{"formula": "aqueous [Pt(NH3)3(H2O)]²⁺", "case": "square planar, singlet", "xc": "B3LYP-D4/C-PCM with 12 explicit outer waters", "mean platinum–ammonia bond length [angstrom]": 2.058, "Pt–water bond distance (avg.) [angstrom]": 2.078, "number of solute–H···OH₂ hydrogen bonds to the outer waters": 6, "number of hydrogen bonds accepted from outer-sphere water molecules": 1}